Computed values

yttrium scandate (YScO3) in Ibca by DFT (r2SCAN) → net magnetic moment μ 0.00 μB per atom
Cd2HgO3 in R-3m by DFT (r2SCAN) → net magnetic moment μ 0.00 μB per atom
AlCo2Nd2 in Immm by DFT (PBEsol) (remark: 4f moments left out) → net magnetic moment μ 0.00 μB per atom
V3RbO8 in P21/m by r2SCAN+rVV10 → net magnetic moment μ 0.00 μB per atom
AuCu5 in Cmmm by r2SCAN+rVV10 → net magnetic moment μ 0.00 μB per atom
ordered Mg0.25Hg0.25Zn0.5Se in I-42m by DFT (r2SCAN) → net magnetic moment μ 0.00 μB per atom
Bi2Ba2O5 in P21/c by r2SCAN+rVV10 → net magnetic moment μ 0.00 μB per atom
Ga3IrY2 in Cm by DFT (r2SCAN) → net magnetic moment μ 0.00 μB per atom
Hf2InN in P63/mmc by DFT (r2SCAN) → net magnetic moment μ 0.00 μB per atom
Sc5Sb4Se in Immm by r2SCAN+rVV10 → net magnetic moment μ 0.00 μB per atom
Nb4W3Mo2 in P-3m1 by DFT (r2SCAN) → net magnetic moment μ 0.00 μB per atom
Sc2Ti2O7 in C2/m by r2SCANh → net magnetic moment μ 0.00 μB per atom
MoO5P in P4/n by r2SCAN+U+rVV10 (remark: the magnetic order is undecided) → net magnetic moment μ 0.14 μB per atom
orthorhombic barium orthosilicate in Pnma by DFT (r2SCAN) → net magnetic moment μ 0.00 μB per atom
ordered Mg0.5Zn0.5Te0.5S0.5 in R3m by r2SCAN+rVV10 → net magnetic moment μ 0.00 μB per atom
PtTi in P-3m1 by DFT (r2SCAN) → net magnetic moment μ 0.00 μB per atom
GaNdTe2 in R-3m by r2SCAN+rVV10 (remark: 4f moments left out) → net magnetic moment μ 0.00 μB per atom
GaCuTeS in Cc by hybrid DFT (HSE06) → net magnetic moment μ 0.00 μB per atom
benitoite-type TiBaSi3O9 by r2SCAN+rVV10 → net magnetic moment μ 0.00 μB per atom
ordered Hf0.5Ti0.5O2 in P2/c by r2SCAN+U → net magnetic moment μ 0.00 μB per atom
Zn2CdTe3 in Imm2 by HSEsol → net magnetic moment μ 0.00 μB per atom
ZrHf3O in C2/c by DFT (r2SCAN) → net magnetic moment μ 0.00 μB per atom
In5Hg4Te in R-3m by r2SCAN+rVV10 → net magnetic moment μ 0.00 μB per atom
InSiS3 in P1 by r2SCAN+rVV10 → net magnetic moment μ 0.00 μB per atom
PdSc2 in Fd-3m by DFT (r2SCAN) → net magnetic moment μ 0.00 μB per atom
Ti2AlO5 in C2/m by DFT (r2SCAN) (remark: the magnetic order is undecided) → net magnetic moment μ 0.12 μB per atom
Sc3ZrN4 in Pm-3m by DFT (r2SCAN) → net magnetic moment μ 0.00 μB per atom
In5Pd2Sc4 in Pbam by DFT (r2SCAN) → net magnetic moment μ 0.00 μB per atom
RhLa3Se2 in Immm by DFT (r2SCAN) → net magnetic moment μ 0.00 μB per atom
MnAs2S4 in C2/m by r2SCAN+rVV10 → net magnetic moment μ 0.00 μB per atom
Mo4Y2O15 in P21/c by DFT (r2SCAN) → net magnetic moment μ 0.00 μB per atom
η-manganese(II) nitride by DFT (r2SCAN) → net magnetic moment μ 0.00 μB per atom